Simulation summary

## a free-standing (111) film of 5 cation layers cut from non-polar orthorhombic (Pbcn) ZrO2, indexed on a 5.0 × 5.6 × 5.2 Å cell, with 1 HF taken up on each face per 48 Å² cell
r2SCAN+rVV10 results
remark: not checked against measurements; the Pbcn crystal isn't quite a minimum; it may have no barrier to the lower form; only metastable
surface stress along the 7.22 Å cell edge (tensile positive): 1.37 N/m
surface stress f⊥ (perpendicular to the 7.22 Å cell edge, positive for tension): 1.63 N/m
magnitude of the surface stress fxy (x along the 7.22 Å cell edge): 0.22 N/m